Computed values

Compound & System & Theory & Remark & Result \\
\hline
H/Si$_{0.5}$Ge$_{0.5}$(100)-(2×1) at a coverage of one H on each dimer atom & etch step Cl2(g) → Cl (on a further Ge) + Cl (on a further Si), with the surface's Ge-Si parted (the first reaction of Cl2 near the Si-Ge dimer bond of (*GeH)(*Si)2SiH), at a site with one Si that starts bonded to H at 1.49, Si at 2.35, Si at 2.36 and Ge at 2.46 Å, 1.22 nm² cell & r2SCAN+rVV10 & one random arrangement of the alloy & dipole change Δμ per cell along the outward surface normal (TS minus starting surface) -0.58 e Å; Hirshfeld partial charge on the reacting silicon in the transition state 0.07 e; outward dipole moment of the cell with the products adsorbed, relative to the unreacted surface -0.27 e Å \\
clean AlN(0001)-2×2 with Al adatoms & reaction B(C2H5)3(g) → B(C2H5)2* + C2H5* (dissociative adsorption; B(C2H5)2 goes to the Al adatom and C2H5 to the Al rest atom) at an adatom and the nearest rest atom (bare Al and bare Al), 1.00 nm² cell & r2SCAN+rVV10 & - & outward dipole change Δμ per cell (TS − initial surface) 0.40 e Å; q$_{Hirshfeld}$(reacting B) at the TS 0.02 e; q$_{Hirshfeld}$(reacting C) at the TS -0.15 e; Δμ$_z$ (outward), adsorbed-product state minus pre-step surface 0.42 e Å \\